Crystal & Space group & Method & Theoretical density [g/cm3] \\
\hline
SrPdAlGe2 & I-4m2 & DFT (r2SCAN) & 6.12 \\
PbGa2Br8 & C2/m & r2SCAN+rVV10 & 4.37 \\
Sr2CuO2(CO3) & I-42m & DFT (r2SCAN) & 4.79 \\
SrIn4 & I4/mmm & DFT (r2SCAN) & 6.22 \\
Sr2SnO4 & Cmce & DFT (r2SCAN) & 5.71 \\
Ba3CaTiWO9 & P63mc & DFT (r2SCAN) & 6.12 \\
BaDy2CoO5 & Pnma & r2SCAN+U & 8.06 \\
Ba2Rh4SnSb3 & P-4m2 & DFT (r2SCAN) & 8.39 \\
La2CuGe6 & Amm2 & DFT (r2SCAN) & 6.68 \\
La2AgIrO6 & R-3 & DFT (r2SCAN) & 8.10 \\
Sc3Ag & Imma & DFT (r2SCAN) & 4.53 \\
MgRh2Sb & Fm-3m & DFT (r2SCAN) & 9.30 \\